DFT results

## scandium vanadium aluminum carbide ScVAlC (space group P-6m2, hexagonal), uniaxial [11-20] strain of -2%
PBEsol results
DOS near E_F (about ±0.2 eV): 0.513 states/eV per atom
strain energy per atom: 4.012 meV/atom
axial stress under uniaxial loading (tensile positive): -4.598 GPa

## Zr4Al3 intermetallic (space group P6/mmm, hexagonal)
PBEsol results
DOS near E_F (about ±0.2 eV): 0.526 states/eV per atom

## PbSnCTe (space group R3m, rhombohedral), uniaxial ε_[11-20] = +3%, ε_⊥ = 0
PBE results
DOS near E_F (about ±0.2 eV): 0.346 states/eV per atom

## Nb4AsP3 (space group C2, monoclinic)
vdW-DF-cx results
remark: doubtful
DOS near E_F (about ±0.2 eV): 0.116 states/eV per atom

## titanium niobium nitride TiNb2N3 (space group P-3m1, trigonal), cell parameters taken from ZrNb2N3
PBEsol results
DOS near E_F (about ±0.2 eV): 0.493 states/eV per atom

## K5NBr2 (space group P4/mmm), at 2 GPa
PBEsol results
remark: doubtful
DOS near E_F (about ±0.2 eV): 0.132 states/eV per atom

## face-centered cubic Hf
PBEsol results
DOS near E_F (about ±0.2 eV): 1.425 states/eV per atom
average v_F: 4.784 10⁵ m/s
VRH shear modulus G: 47.50 GPa
polycrystalline Young's modulus (Hill): 124.5 GPa
elastic modulus C11: 148.0 GPa
elastic modulus C12: 90.31 GPa
observed: Hf (hcp, P63/mmc): shear modulus = 56 GPa, Young's modulus = 138 GPa

## beta′-AgZn, uniaxial [111] strain of +0.5%
PBE results
DOS near E_F (about ±0.2 eV): 0.250 states/eV per atom
average v_F: 14.02 10⁵ m/s
strain energy per atom: 0.088 meV/atom
axial stress under uniaxial loading (tensile positive): 0.528 GPa

## aluminum molybdenum nitride AlMoN2 (space group P-3m1, trigonal), at 3 GPa
PBE+SOC results
DOS near E_F (about ±0.2 eV): 0.276 states/eV per atom
average v_F: 6.554 10⁵ m/s

## cesium thallium chloride CsTlCl3 (space group Pm-3m, cubic)
r2SCAN results
DOS near E_F (about ±0.2 eV): 0.202 states/eV per atom

## CoPt2Si6 (space group I4/mmm), +4.5% shear strain between [100] and [001]
PBE results
DOS near E_F (about ±0.2 eV): 0.176 states/eV per atom
strain energy per atom: 4.832 meV/atom
σ_shear: 2.266 GPa

## Y2PICl2 (space group Pmmm, orthorhombic)
BLYP results
DOS near E_F (about ±0.2 eV): 0.255 states/eV per atom

## indium fluoride InF (space group Pm-3m, cubic)
PBEsol results
DOS near E_F (about ±0.2 eV): 0.047 states/eV per atom

## BaAl2 (space group Fd-3m)
r2SCAN results
DOS near E_F (about ±0.2 eV): 0.496 states/eV per atom

## W2Mo3 (space group C2/m), +1.5% uniaxial strain along [100], other dimensions held
r2SCAN results
DOS near E_F (about ±0.2 eV): 0.508 states/eV per atom
strain energy per atom: 5.101 meV/atom
axial stress under uniaxial loading (tensile positive): 7.162 GPa

## WMo2GeSi5 (space group Cm, monoclinic), uniaxial [010] strain of -2.4%
PBEsol results
DOS near E_F (about ±0.2 eV): 0.100 states/eV per atom
strain energy per atom: 11.37 meV/atom
axial stress under uniaxial loading (tensile positive): -11.26 GPa

## SnSeTe (space group P3m1), -2% biaxial strain in the (0001) plane
PBE+D3(BJ) results
DOS near E_F (about ±0.2 eV): 0.461 states/eV per atom
average v_F: 5.702 10⁵ m/s
strain energy per atom: 1.404 meV/atom
average of the two in-plane principal stresses (tension taken as positive): -0.268 GPa

## silver manganese tin sulfide Ag2MnSnS4 (space group I-42m, tetragonal), biaxial ε_∥ = -2%, (001) plane
PBEsol results
remark: doubtful
DOS near E_F (about ±0.2 eV): 0.092 states/eV per atom
spin polarization near E_F: 22.75 %

## lanthanum titanium scandium oxide La2TiScO6 (space group P4/mmm, tetragonal)
WC results
DOS near E_F (about ±0.2 eV): 0.382 states/eV per atom

## HfZr2CN2 (space group I4mm, tetragonal), (001) biaxial strain, ε_∥ = +2.4%, ε_⊥ = 0
PW91 results
DOS near E_F (about ±0.2 eV): 0.287 states/eV per atom
strain energy per atom: 26.58 meV/atom
average of the two in-plane principal stresses (tension taken as positive): 13.03 GPa

## MnMoCN (space group P-6m2, hexagonal)
PBE results
DOS near E_F (about ±0.2 eV): 0.650 states/eV per atom
spin polarization near E_F: -9.92 %
maximum local spin moment: 2.388 μB

## Ba2Fe2OS2F2 (space group I4/mmm, tetragonal), uniaxial [001] strain of -2.4%
PBE results
remark: doubtful: the average over energy may be far from the value at the Fermi level itself, and can even change the other way
DOS near E_F (about ±0.2 eV): 0.315 states/eV per atom
spin polarization near E_F: -48.43 %

## ZrIr4Hg intermetallic (space group F-43m, cubic), cell parameters taken from ZrIr4In
PBE results
DOS near E_F (about ±0.2 eV): 0.900 states/eV per atom

## rock-salt AgF (space group Fm-3m), +1.2% uniaxial strain along [001]
PBEsol results
remark: doubtful
DOS near E_F (about ±0.2 eV): 0.233 states/eV per atom

## lead mercury tin telluride Pb2HgSn2Te5 (space group P4mm, tetragonal)
LDA results
DOS near E_F (about ±0.2 eV): 0.322 states/eV per atom

## alpha-MnS, biaxial ε_∥ = +1.2%, (001) plane
revPBE results
remark: not the ground state
DOS near E_F (about ±0.2 eV): 0.467 states/eV per atom
average v_F: 5.229 10⁵ m/s
spin polarization near E_F: 7.42 %
maximum local spin moment: 4.209 μB
observed: unstrained MnS (α, Fm-3m): ordered moment = 5 μB (for Mn, low temperature, neutron diffraction)

## Mo
revPBE results
DOS near E_F (about ±0.2 eV): 0.635 states/eV per atom
average v_F: 7.678 10⁵ m/s
VRH shear modulus G: 118.6 GPa
polycrystalline Young's modulus (Hill): 309.2 GPa
elastic modulus C11: 462.2 GPa
elastic modulus C12: 163.1 GPa
observed: shear modulus = 116 GPa (bcc), Young's modulus = 325 GPa (bcc, 298 K), C11 = 450 GPa (bcc), C12 = 176 GPa (bcc, single crystal, 298 K)

## SnGeC8 (space group R3m)
r2SCAN results
DOS near E_F (about ±0.2 eV): 0.119 states/eV per atom

## TiNiGeSi (space group Pm, monoclinic)
PBE results
DOS near E_F (about ±0.2 eV): 0.605 states/eV per atom

## CoCuAl4 intermetallic (space group P4/mmm, tetragonal), cell parameters taken from IrCuAl4
TPSS results
DOS near E_F (about ±0.2 eV): 0.528 states/eV per atom

## L10 NiFe (space group P4/mmm, tetragonal), uniaxial [001] strain of -1.5%
PBEsol results
DOS near E_F (about ±0.2 eV): 0.650 states/eV per atom
average v_F: 4.558 10⁵ m/s
spin polarization near E_F: -46.29 %
maximum local spin moment: 2.667 μB
observed: unstrained Fe0.5Ni0.5 (alloy, Fm-3m): ordered moment = 2.6 μB (for Fe, neutron diffraction and magnetometry)

## strontium copper nickel arsenide SrCuNiAs2 (space group I-4m2, tetragonal), biaxial ε_∥ = +1.5%, (110) plane
PBE results
DOS near E_F (about ±0.2 eV): 0.478 states/eV per atom